First-principles data

Compound, Space group, Functional, Remark, Excess enthalpy over a mechanical mixture of C2/m Lu4Te3S4 and C2/m Lu4Te3O4 [meV atom⁻¹]
Lu4Te3SO3, "C2, no. 5", DFT-LDA, doubtful: it includes the strain energy of another functional's geometry, 58.55